r2SCAN+rVV10 predicts that BiYBr<sub>6</sub> in R3, No. 146 has a density of 4.66 g/cm³, an energy above competing phases of -1 meV/atom and a cohesive energy of 3.45 eV/atom.
r2SCAN, of the electrons alone, at long wavelengths gives TiZnF<sub>6</sub> in Fm-3m, No. 225 a refractive index of 1.540 and a birefringence of 0.000.
r2SCAN, from the optical spectrum gives Al<sub>4</sub>Pt<sub>3</sub> in P4/mmm, No. 123 a plasma energy of the free electrons of 6.81 eV.
a learned potential, Reuss's bound at 300 K, on a structure that the potential relaxed and DFT didn't predicts that Ga<sub>3</sub>Ta<sub>5</sub> in I4/mcm, No. 140 has a Reuss bulk modulus at 300 K by a learned potential of 183.4 GPa.
r2SCAN meta-GGA gives K2Cu3S3 in P-62m a volume of 23.9 Å³ per atom.
r2SCAN+D4 gives Cd<sub>6</sub>Se<sub>5</sub>Br<sub>2</sub> in I-4m2, No. 119 a density-of-states mass of the electrons of 0.16 mₑ, an electrons' least distance to the next band, among the states near their edge of 0.92 eV, an electron mass in the lightest direction of 0.15 mₑ, an electron mass in the heaviest direction of 0.21 mₑ, an electrons' distance to the next band at their edge of 1.13 eV and a density-of-states mass of the holes of 2.23 mₑ.
r2SCAN meta-GGA gives InRbO<sub>2</sub> in R-3m, No. 166 a static permittivity of 10.6.
DD-r2SCANH with spin-orbit coupling gives MgCd2TeO6 in P21/c an excess of the least direct gap over the band gap by DD-r2SCANH of 0.00 eV.